DFT results

r2SCAN run on MgCr2S4 (space group Fd-3m) finished: maximum phonon frequency = 413 1/cm, highest LO phonon frequency at Γ = 402 1/cm, average phonon frequency = 258 1/cm, Debye temperature from the mean lattice vibrational frequency = 494 K, width of the widest forbidden frequency range between phonon bands = 14 1/cm, vibrational zero-point energy = 47.9 meV/atom
r2SCAN run on Rb2O2H2SeCl4 (space group Cmc21) finished: high-frequency dielectric constant ε∞ = 3.00, ionic part of the relative permittivity = 7.06, refractive index (RI) = 1.73, birefringence δ = 0.224, normal-incidence reflectivity from ε∞ = 0.072, αel = 23.0 Å³ per formula unit
r²SCAN + spin-orbit coupling run on NaAu(SO4)2 (space group P21/c), holes (remark: The holes are so heavy that they may hop rather than move in bands, which the calculation assumes) finished: thermopower at 900 K for a doping level of 1e+18 cm⁻³ = 828 μV/K, thermopower at 900 K for a doping level of 1e+19 cm⁻³ = 630 μV/K, thermopower at 900 K for a doping level of 1e+20 cm⁻³ = 432 μV/K, thermopower at 900 K for a doping level of 1e+21 cm⁻³ = 234 μV/K
r2SCAN run on zinc-blende MgS, at 300 kelvin finished: median phonon mean free path for heat conduction = 65 nm, median heat-carrier speed = 3.6 km/s, median lifetime of the phonons responsible for heat conduction = 16 ps
r²SCAN + spin-orbit coupling run on Ga7Te10 (space group R32) (remark: The undoped crystal's own electrons and holes change the coefficient by 10 μV/K or more up to 10¹⁹ per cm³ at 900 K, and the second set's often at heavier doping and lower temperature too. Those values hang on the gap, and on giving electrons and holes the same relaxation time. r2SCAN usually makes a gap too narrow. In the DFT code and without spin-orbit coupling, HSE06 gives these bands a gap of 1.58 eV) finished: undoped conductivity σ along lattice vector a divided by scattering time τ at 600 K = 0.00025 ×10¹⁸ per Ω m s, undoped conductivity σ along lattice vector a divided by scattering time τ at 900 K = 0.011 ×10¹⁸ per Ω m s, undoped electrical conductivity over relaxation time along the c axis at 600 K = 0.00048 ×10¹⁸ per Ω m s, undoped electrical conductivity over relaxation time along the c axis at 900 K = 0.019 ×10¹⁸ per Ω m s
r²SCAN+rVV10 run on CsAgBr2 (space group Cmcm) finished: √⟨u²⟩ per Cartesian component for Cs at 298 K = 0.174 Å, √⟨u²⟩ per Cartesian component for Ag at 298 K = 0.190 Å, √⟨u²⟩ per Cartesian component for Br at 298 K = 0.165 Å
r²SCAN+U+rVV10 and HSE06 run on Mn(H2PO4)2·4H2O (space group P-1) finished: highest polar LO phonon frequency = 3769 1/cm
r2SCAN run on BaIr(PO4)2 (space group C2/m) finished: formation energy = -2.26 eV atom⁻¹